We ran rev-vdW-DF2 on cyclo[C(CH₃)CH₂CH₂CH₂CH₂] on the Sc/Si-terminated ScSi(010) surface (c < a < b setting) and found that its shortest bond from adsorbate C to surface Sc is 2.36 Å and its longest C-C bond length within the adsorbate is 1.55 Å.